According to r2SCAN, ZnIrW in #129 has a formation energy of -0.21 eV/atom.
At the r2SCAN level, AlYSi in #187 shows a bulk modulus of 89 GPa.
At the r2SCAN+rVV10 level, C17H10Br2F2N6 in #11 shows an electrons per atom (filled shells, Br 4p) of 5.0, a band centre from the valence band top (filled shells, Br 4p) of -2.48 eV, an electrons per atom (filled shells, F 2p) of 5.1 and a band centre from the valence band top (filled shells, F 2p) of -7.40 eV.
At the r2SCAN level, Ru2Sb3As in Pm shows a field gradient Vzz (As) of -16.3 ×10²¹ V/m², a field gradient's asymmetry (As) of 0.30, a quadrupole coupling size (As) of 122 MHz and a highest NQR line (As) of 62.0 MHz.
At the r2SCAN+rVV10 level, Pb2AsAt in #166 shows an interband ε2 (0.5 eV) of 2.1, an interband ε2 (0.75 eV) of 3.9, an interband ε2 (1 eV) of 5.8, an interband ε2 (1.25 eV) of 9.2, an interband ε2 (1.5 eV) of 12 and an interband ε2 (2 eV) of 27.
According to r2SCAN, ZnMnLa2N in #123 has an interband ε2 (3 eV) of 7.7 and an interband ε2 (5 eV) of 5.9.
According to r2SCAN, BaIn3 in P63/mmc (remark: metallic, and in good metals electrons carry most of the heat) has a bulk over shear modulus of 2.98, a longitudinal sound speed of 2.65 km/s, a transverse sound speed of 1.28 km/s, a mean sound speed of 1.43 km/s, a Debye temperature of 134 K and a minimum lattice thermal conductivity of 0.29 W/(m K).
According to HSE06, C4H2CsN3O4 in #14 has a calculated least direct gap of 5.00 eV and a calculated band gap with spin-orbit coupling of 4.96 eV.
At the r2SCAN level, In8Ag3Sr3 in #71 shows a bulk modulus of 49 GPa.
According to r2SCAN, IrHfInO6 in #102 has a distance to the next valence band of its spin of 0.06 eV.
According to r2SCAN, ScMg2ZrAg2Au2 in P-4m2 has a nearest neighbours (Mg–Au) of 2.88 Å, a nearest neighbours (Zr–Au) of 2.88 Å, a nearest neighbours (Mg–Ag) of 2.89 Å and a nearest neighbours (Sc–Ag) of 2.89 Å.
At the r2SCAN level, Ir5Hf4Y in #123 shows a volume of 18.1 Å³/atom.
According to r2SCAN, Ru4Ta3Sc in #47 has a mean Bader basin volume (Sc) of 9.5 Å³, a mean Bader basin volume (Ta) of 13.7 Å³ and a mean Bader basin volume (Ru) of 19.0 Å³.
At the r2SCAN level, CaY3Zr2N6 in C2/m shows a states at the Fermi level of 0.14 per eV per atom.
At the r2SCAN level, Pt3SrSb2 in #12 shows a resistivity times mean free path along worst axis of 37.2 ×10⁻¹⁶ Ω m².
According to r2SCAN+rVV10, C4H6N6O6 in #2 has an electron mass (at 13° from b) of 1.6 m_e, an electron mass (at 16° from the normal to the bc plane) of 4.9 m_e and an electron mass (at 2° from the normal to the ab plane) of 10 m_e.